HSE06+D3 run on C2H10BN (#14) finished: d_min(C–first shell) = 1.086 Å, first-shell C bond distance (max.) = 1.090 Å
HSE06+D3 run on C5H5FIN (#11) finished: d_min(C–first shell) = 1.079 Å, first-shell C bond distance (max.) = 1.370 Å
r2SCAN+D3(BJ) run on C28H16N2 (C2/c) finished: d_min(C–first shell) = 1.080 Å, first-shell C bond distance (max.) = 1.431 Å
r2SCAN+D3(BJ) run on C5H8F4N2O (#15) finished: d_min(C–first shell) = 1.091 Å, first-shell C bond distance (max.) = 1.544 Å
HSE06+D3 run on C3ClN (P21/m) finished: d_min(C–first shell) = 1.160 Å, first-shell C bond distance (max.) = 1.357 Å
DFT-PBEsol run on Sr2SiCN4 (#12) finished: d_min(C–first shell) = 1.241 Å, first-shell C bond distance (max.) = 1.241 Å
DFT-r2SCAN run on Sc6Mn3AlGa2C3 (#12) finished: d_min(C–first shell) = 1.842 Å, first-shell C bond distance (max.) = 1.848 Å
HSE06+D3 run on C6H10F6N2Si (#13) finished: d_min(C–first shell) = 1.081 Å, first-shell C bond distance (max.) = 1.451 Å
HSE06+D3 run on C2I4O2Pt2 (#15) finished: d_min(C–first shell) = 1.138 Å, first-shell C bond distance (max.) = 1.138 Å
r2SCAN+D3(BJ) run on C3H6N2S (#14) finished: d_min(C–first shell) = 1.088 Å, first-shell C bond distance (max.) = 1.346 Å
r2SCAN+D3(BJ) run on C28H20N2O2S2 (P21/c) finished: d_min(C–first shell) = 1.080 Å, first-shell C bond distance (max.) = 1.512 Å
HSE06+D3 run on C4H4Cl2HgN2O (P21/c) finished: d_min(C–first shell) = 1.078 Å, first-shell C bond distance (max.) = 1.371 Å
DFT-r2SCAN run on Zr6CN4O (#5) finished: d_min(C–first shell) = 2.232 Å, first-shell C bond distance (max.) = 2.283 Å
r2SCAN+D3(BJ) run on C4HN5 (#14) finished: d_min(C–first shell) = 1.154 Å, first-shell C bond distance (max.) = 1.413 Å
r2SCAN+D3(BJ) run on C6H4BCl3N2Se (C2/m) finished: d_min(C–first shell) = 1.078 Å, first-shell C bond distance (max.) = 1.443 Å
r2SCAN+D3(BJ) run on C16H8Br8GaS4Se8 (#15) finished: d_min(C–first shell) = 1.089 Å, first-shell C bond distance (max.) = 1.358 Å